Calculated properties

Formula; Symmetry; Case; Theory; Result
Ca14Ti13H2O39; Pm; spin-unpolarized; r2SCAN+U; density 3.81 g/cm³
Sc3PdCu; P4/nmm; (105) surface; DFT (r2SCAN); work function 3.58 eV
Na4W11Si18; P4/nmm; -; r2SCAN+rVV10; "density 8.41 g/cm³; energy above competing phases 37 meV/atom; cohesive energy 5.80 eV/atom; states at Fermi level 0.23 per eV per atom"
Li3LaN2; Pmc21; -; DFT (r2SCAN); formation energy -0.82 eV/atom